Calculated properties

The recoil ejection of Cl from the surface of β-Si3N4(0001) with 6.0 Cl and 6.0 NH per nm² (outermost Cl atom with 1 Cl-Si bond to the surface, 5.867 eV recoil along the outward surface normal, 1.50 nm² cell, 0 K, single trajectory) was studied in r²SCAN molecular dynamics (remark: the fragment may still share charge with the slab where its flight was stopped), where its gain in potential energy (at 10.3 fs) equals 1.01 eV, its gain in potential energy (at 20.8 fs) equals 2.23 eV, its gain in potential energy (at 32.8 fs) equals 3.24 eV, its gain in potential energy (at 46.3 fs) equals 3.90 eV and its gain in potential energy (at 64.3 fs) equals 4.23 eV. gaseous ZrO (name: zirconium monoxide) was studied in r²SCAN-D4//ωB97X-D3(BJ) (remark: not checked against measurements; a ground state's spin is unsure; not a one-electron transition, so may not be a spectrum's first strong band), where its vertical ionization energy equals 6.78 eV. Within rev-vdW-DF2//r²SCAN+rVV10, Hf(NEtMe)4 adsorbed on bare AlN(10-10) (associative (non-dissociative) adsorption at 0.59 nm⁻²) (remark: not checked against measurements; partly dissociated, with a bond stretched by over 18%; at best metastable, as a reacted form is lower in r2SCAN+rVV10) is found to have an adsorption energy (negative if bound) of -4.85 eV. Within ωB97M-V//ωB97X-D3(BJ), the dissociation of gas-phase BFCl2⁺ into BCl2⁺ and F (remark: not checked against measurements) is found to have a dissociation energy at 0 K of 2.65 eV.